First-principles data

Crystal  Space group  Case  Theory  Theoretical band gap [eV]
TiMo3S4Se4  Pmm2  +3% biaxial strain in the (010) plane  r2SCAN+rVV10  0.00
NiCo2Si6  No. 164  +2.4% (11-20) biaxial strain  DFT (PBE)  0.00